Calculated properties

With r2SCAN+U, we obtain for monoclinic Ni$_2$O$_5$S (space group C2/m) an electron mass (along a) of 6.7 m_e and an electron mass (along b) of 17 m_e.
With r2SCAN meta-GGA, we obtain for antiperovskite TlSc$_3$C a permittivity at 633 nm (ε1) of 16 and a permittivity at 633 nm (ε2) of 19.
With r2SCAN+U, we obtain for A-site-ordered perovskite Mn$_4$Cu$_3$YbO$_{12}$ a wavelength (dip in reflectance) of 510 nm and a reflectance (dip in reflectance) of 23 %.
Calculations on cubic AlPtFeMn (space group F$\bar{4}$3m) with r2SCAN meta-GGA yield a magnetisation of 0.86 T and a spin polarisation at Fermi level of -24 %.
Calculations on tetragonal ThGeSe (space group I4/mmm) with HSE06 hybrid DFT yield a calculated band gap with spin-orbit coupling of 0.00 eV.
With r2SCAN meta-GGA, we obtain for cubic ZnCd$_3$F$_8$ (space group Pm$\bar{3}$m) a volume of 12 Å³/atom.
With r2SCAN+rVV10, we obtain for orthorhombic TiTl$_2$S$_4$ (space group Pbca) an electrons per atom (filled shells, Tl 6s) of 1.9, a band centre from the valence band top (filled shells, Tl 6s) of -4.20 eV, an electrons per atom (filled shells, Tl 6p) of 0.9, an electrons per atom (filled shells, Ti 3d) of 2.6, a band centre from the valence band top (filled shells, Ti 3d) of -2.57 eV and an electrons per atom (filled shells, S 3p) of 4.5.
Calculations on orthorhombic RhRu$_6$Ta$_5$ (space group Immm) with r2SCAN meta-GGA yield an energy of formation of -0.4 eV/atom.
Calculations on orthorhombic IrMg$_2$B$_6$ (space group Pbam) with r2SCAN meta-GGA yield an absorption of a small sphere in water (400 to 700 nm) of 8.3 μm²/μm³ and an absorption of a small sphere in water (700 to 1350 nm) of 1.8 μm²/μm³.
With r2SCAN meta-GGA, we obtain for Y2CrGaC (space group P4/mmm) an energy of formation of -0.5 eV/atom.
Calculations on cubic MnCrVSi (space group F$\bar{4}$3m) with r2SCAN meta-GGA yield a net moment of 0.5 μB/atom.
With r2SCAN meta-GGA, we obtain for cubic Nb$_2$TaHf (space group Fm$\bar{3}$m) a states at the Fermi level per eV per atom of its element (Hf 5d) of 1.43, a states at the Fermi level per eV per atom of its element (Ta 5d) of 1.13 and a states at the Fermi level per eV per atom of its element (Nb 4d) of 1.57.
With r2SCAN meta-GGA, we obtain for orthorhombic FeRh$_2$Si (space group Cmcm) an interband ε2 (3 eV) of 16 and an interband ε2 (5 eV) of 8.0.
Calculations on rhombohedral Fe$_4$NiZnO$_8$ (space group R3m) with r2SCAN+U shifted to the HSE06 gap yield a refractive index at 589 nm (across c) of 2.29 and a refractive index at 589 nm (along c) of 2.31.
With r2SCAN meta-GGA, we obtain for monoclinic Nb$_2$ZrZnO$_8$ (space group P2) an electrons per atom (filled shells, Zn 3d) of 9.9, a band centre from the valence band top (filled shells, Zn 3d) of -3.99 eV, an electrons per atom (filled shells, Zr 4d) of 1.7, a band centre from the valence band top (filled shells, Zr 4d) of -3.44 eV, an electrons per atom (filled shells, Nb 4d) of 2.5 and a band centre from the valence band top (filled shells, Nb 4d) of -3.60 eV.
With r2SCAN meta-GGA, we obtain for rhombohedral Al$_5$Mg$_{12}$Ba$_2$ (space group R$\bar{3}$m) a width of hyperbolic range of 0.00 eV and a mean interband ε2 from 800 to 2500 nm of 69.